Simulation summary

- surface reaction CH3OH_ads → CH3O_ads + H_ads on Ir(111) with 7.8 × 10¹⁴ cm⁻² of preadsorbed CO, lateral cell area: 1.03 nm²: harmonic transition-state theory on r²SCAN+rVV10//rev-vdW-DF2 (remark: the same calculation in rev-vdW-DF2 missed its lab check on clean surfaces' barriers; the layer rearranges into a higher form than its reference, and a lower one may exist) log10 of the forward rate constant in s⁻¹ at 200 °C 5.6, log10 of the forward rate constant in s⁻¹ at 300 °C 6.8, log10 of the forward rate constant in s⁻¹ at 400 °C 7.7, log10 of the reverse rate constant in s⁻¹ at 300 °C, per site at unit coverages 7.8, log10 γ (reaction probability per gas-phase collision with the surface, no blocking by the layer, 300 °C) -4.8
- the reaction Ru(EtCp)2* + O* → Ru(EtCp)* + cyclo[C(CH2CH3)CHCH(O)CHCH]* on Ru(10-11): harmonic transition-state theory on rev-vdW-DF2 (remark: this method missed its lab check on barriers; only an estimate, as no saddle converged) log10 of the forward reaction rate per site in s⁻¹ at unit coverages and 200 °C -5.0, log10 of the forward reaction rate per site in s⁻¹ at unit coverages and 300 °C -1.7, log10 of the forward reaction rate per site in s⁻¹ at unit coverages and 400 °C 0.6, log10 of the reverse rate constant in s⁻¹ at 300 °C, per site at unit coverages -16.6
- reaction MoCp(CO)2(NO)* → Mo(CO)2(NO)* + (Cp)* on Mo(110) precovered with 9.1 CO per nm², lateral cell area: 1.75 nm²: harmonic transition-state theory on optB88-vdW//rev-vdW-DF2 (remark: the same calculation in rev-vdW-DF2 missed its lab check on clean surfaces' barriers; an adsorbed state may be short-lived; a lower path may have been missed; only an estimate, as no saddle converged; may be too fast, as any rise to the separated fragments isn't counted) log10 of the forward rate constant in s⁻¹ at 200 °C -30.5, log10 of the forward rate constant in s⁻¹ at 300 °C -22.2, log10 of the forward rate constant in s⁻¹ at 400 °C -16.3
- the reaction Rh(acac)(cod)* → Rh(cyclo[CH2CH2CHCHCH2CHCHCH])(acac)* + H* on Rh(211) precovered with 1.1 acac per nm², 1.78 nm² cell, acac: acetylacetonate, cod: 1,5-cyclooctadiene: harmonic transition-state theory on RPBE//rev-vdW-DF2 (remark: may be too fast, as any rise to the separated fragments isn't counted; the reactant is unbound in this method, so this means little) log10 of the forward rate constant in s⁻¹ at 200 °C 7.4, log10 of the forward rate constant in s⁻¹ at 300 °C 8.4, log10 of the forward rate constant in s⁻¹ at 400 °C 9.1